formula & symmetry & case & method & remark & result \\
\hline
fcc Ca & Fm-3m & (110) surface, 5.8 Å film & DFT-PBEsol & - & mean nearest-neighbour (NN) spacing 3.727 Å; film thickness (nucleus to nucleus) 3.687 Å; shortest nearest-neighbor distance 3.687 Å \\
wurtzite aluminium nitride(101̄0) & No. 186 & slab thickness = 10.8 Å & DFT-PBE & - & mean nearest-neighbour (NN) spacing 1.848 Å; film thickness (nucleus to nucleus) 8.937 Å; shortest nearest-neighbor distance 1.774 Å \\
Ti₆CN₅(010) & No. 12 & slab thickness = 13.6 Å & DFT-PBE & - & mean nearest-neighbour (NN) spacing 2.070 Å; film thickness (nucleus to nucleus) 11.97 Å; shortest nearest-neighbor distance 1.991 Å \\
CrIBr₂ & - & 2D slab & DFT-PBEsol & - & mean nearest-neighbour (NN) spacing 2.531 Å; thickness between the outermost atoms 3.228 Å; lattice parameter a 6.525 Å; cell length b 11.09 Å; mean I–neighbor distance (2 nearest neighbors) 2.671 Å; mean Br–neighbor distance (2 nearest neighbors) 2.488 Å \\
PtPdSi₂(100) & No. 31 & slab thickness = 7.1 Å & DFT-PBEsol & - & mean nearest-neighbour (NN) spacing 2.377 Å; film thickness (nucleus to nucleus) 5.296 Å; shortest nearest-neighbor distance 2.343 Å \\
RhCuAl2 & P4/mmm & (110) surface, 8.4 Å film & DFT-PBEsol & - & mean nearest-neighbour (NN) spacing 2.533 Å; film thickness (nucleus to nucleus) 6.453 Å; shortest nearest-neighbor distance 2.471 Å \\
MgTiO₃ (magnesium titanium trioxide) & - & (0001) slab, around 9 angstroms thick, outermost titanium swapped out for silicon & DFT-PBE & - & mean nearest-neighbour (NN) spacing 1.801 Å; thickness between the outermost atoms 6.998 Å; first-neighbor distance from a substitutional site to the film's host atoms 1.585 Å \\
PdAs₂ (palladium diarsenide) & No. 139 & 2D slab, 2-layer & PBE+D3(BJ) & - & mean nearest-neighbour (NN) spacing 2.709 Å; thickness between the outermost atoms 9.927 Å; mean interlayer d-spacing 6.288 Å \\
ZrTiTe4 & P2/m & sheet, 2 layers & PBE+D3(BJ) & - & mean nearest-neighbour (NN) spacing 2.796 Å; thickness between the outermost atoms 10.16 Å; mean interlayer d-spacing 6.516 Å \\
VHfTaSe6 & R3 & sheet, 1 layer & PBE+D3(BJ) & - & mean nearest-neighbour (NN) spacing 2.569 Å; thickness between the outermost atoms 3.211 Å; lattice parameter a 6.120 Å \\
BN & - & (110) film, about 9 Å thick, with In for the outermost B & DFT-PBE & - & mean nearest-neighbour (NN) spacing 1.653 Å; thickness between the outermost atoms 9.398 Å; first-neighbor distance from a substitutional site to the film's host atoms 2.260 Å \\
Mn₂PtNi(110) & No. 47 & slab thickness = 8.3 Å & DFT (LDA) & doubtful & mean nearest-neighbour (NN) spacing 2.269 Å; film thickness (nucleus to nucleus) 6.270 Å; shortest nearest-neighbor distance 2.090 Å \\
FePdSi₂(001) & No. 4 & slab thickness = 14.0 Å & DFT-PBE & doubtful & mean nearest-neighbour (NN) spacing 2.356 Å; film thickness (nucleus to nucleus) 12.79 Å; shortest nearest-neighbor distance 2.291 Å \\
ordered GeS₀.₅Se₀.₅(010) & No. 8 & slab thickness = 5.8 Å & DFT-PBEsol & - & mean nearest-neighbour (NN) spacing 2.403 Å; film thickness (nucleus to nucleus) 3.790 Å; shortest nearest-neighbor distance 2.224 Å \\
CoCuAl(110) & No. 107 & slab thickness = 6.0 Å & DFT-PBEsol & - & mean nearest-neighbour (NN) spacing 2.406 Å; film thickness (nucleus to nucleus) 4.250 Å; shortest nearest-neighbor distance 2.335 Å \\
Ti₃CN₂(100) & No. 12 & slab thickness = 9.0 Å & DFT-r2SCAN & - & mean nearest-neighbour (NN) spacing 2.042 Å; film thickness (nucleus to nucleus) 7.585 Å; shortest nearest-neighbor distance 1.994 Å \\